Simulation summary

r2SCAN gives Pt3RhTi4 (Pm, No. 6) a Ti–Rh nearest-neighbor distance of 2.51 angstrom and a Ti–Pt nearest-neighbor distance of 2.56 angstrom.

r2SCAN gives ScAu8Ga2 (P-1) an Au–Ga nearest-neighbor distance of 2.64 angstrom and a Sc–Au nearest-neighbor distance of 2.90 angstrom.

r2SCAN gives PbNiY (Pnma, No. 62) a Ni–Pb nearest-neighbor distance of 2.62 angstrom and an Y–Ni nearest-neighbor distance of 3.03 angstrom.

r2SCAN predicts that TiScBa2S6 (R-3m, No. 166) has a Ti–S nearest-neighbor distance of 2.36 angstrom, a Sc–S nearest-neighbor distance of 2.49 angstrom and a Ba–S nearest-neighbor distance of 3.38 angstrom.

r2SCAN+rVV10 predicts that CoRuS2 (P-4m2) has a Co–S nearest-neighbor distance of 2.24 angstrom and a Ru–S nearest-neighbor distance of 2.24 angstrom.

r2SCAN+rVV10 predicts that Tl3InSn3S8 (R-3m) has an In–S nearest-neighbor distance of 2.64 angstrom, a Sn–S nearest-neighbor distance of 2.65 angstrom and a Tl–S nearest-neighbor distance of 3.14 angstrom.

r2SCAN predicts that AgCu3 (Pmmm, No. 47) has a nearest-neighbour Cu–Cu distance of 2.47 angstrom and a Cu–Ag nearest-neighbor distance of 2.67 angstrom.

r2SCAN+U predicts that Cu2Ba2P2Te2O13 (C2/c, No. 15) has a P–O nearest-neighbor distance of 1.52 angstrom, a Te–O nearest-neighbor distance of 1.86 angstrom, a Cu–O nearest-neighbor distance of 1.92 angstrom and a Ba–O nearest-neighbor distance of 2.70 angstrom.

r2SCAN+rVV10 gives AuPtSe4 (C2/m, No. 12) a Pt–Se nearest-neighbor distance of 2.52 angstrom and an Au–Se nearest-neighbor distance of 2.54 angstrom.

r2SCAN gives RuCo3Hf2 (P6_3/mmc, No. 194) a nearest-neighbour Co–Co distance of 2.35 angstrom, a Co–Ru nearest-neighbor distance of 2.56 angstrom and a Hf–Co nearest-neighbor distance of 2.84 angstrom.

r2SCAN+rVV10 predicts that TaBaRbO4 (P2_1/m, No. 11) has a Ta–O nearest-neighbor distance of 1.84 angstrom, a Ba–O nearest-neighbor distance of 2.62 angstrom and a Rb–O nearest-neighbor distance of 2.76 angstrom.

r2SCAN predicts that PdRhGe2 (P2_1/m, No. 11) has a Rh–Ge nearest-neighbor distance of 2.43 angstrom and a Pd–Ge nearest-neighbor distance of 2.51 angstrom.